Calculated properties

Calculations on an In atom (bonded to 5 O at 2.06 to 2.26 Å) in low-density a-InGaZnO4 (ρ = 5.24 g/cm³) (defect-free, quenched sample 2) with r2SCAN with semicore states (remark: such values missed their lab check, which had only other elements; a learned potential made the glass) yield a quadrupole coupling C_Q of ¹¹⁵In of 242 MHz.